{"compound": "otherwise H-covered Si(001)-2×1 with unrebonded SB steps", "system": "reaction SiH3Cl(g) → SiH3* + Cl* (dissociative adsorption) at two neighbouring atoms of a step's edge (bare Si and bare Si), 4.73 nm² cell", "method": "r2SCAN+rVV10", "Si-Si distance at the transition state (a bond that the reaction forms) [Å]": 3.13, "Cl-Si distance at the transition state (a bond that the reaction forms) [Å]": 2.28, "Si-Cl distance at the transition state (a bond that the reaction breaks) [Å]": 2.26, "lower bound on the transition state's imaginary frequency [cm-1]": 191}